barium lanthanum arsenide Ba₃LaAs₃ (R3c)
functional: r²SCAN+rVV10
theoretical density: 5.57 g/cc
energy above the lowest-energy combination of other phases: -21 meV/atom
E_coh per atom: 4.38 eV/atom

europium platinum boride EuPt₄B (P6/mmm)
functional: GGA-PBE
theoretical density: 15.54 g/cc
energy above the lowest-energy combination of other phases: -43 meV/atom
E_coh per atom: 5.76 eV/atom
electronic DOS g(E_F): 1.21 per eV per atom